Computed values

rutile zinc difluoride, Au_Zn center, 1 out of 8
functional: DFT-r2SCAN
a: 4.736 angstrom
unit cell dimension c: 3.224 angstrom
mean dopant-site bond length (CN = 6): 2.253 angstrom
per-atom volume change ΔV/V_0: 4.037 %